P-4m2 Si3Ge with 3.8×10²⁰ Pb atoms/cm³ occupying 1.04% of the Si positions (chemically ordered alloy, neutral supercell dopants, site coordinated by 2 Si + 2 Ge, host r2SCAN lattice constants, mm2 site symmetry, SOC neglected) was studied in DFT-r2SCAN (remark: not checked against measurements; another form is close in energy, and other methods may prefer it), where its energy of the conduction valley at 0.33 of the way from Γ to Z relative to the band edge (undoped host) equals 0.189 eV and its change on doping in the energy of the conduction valley at 0.33 of the way from Γ to Z relative to the band edge equals -0.003 eV.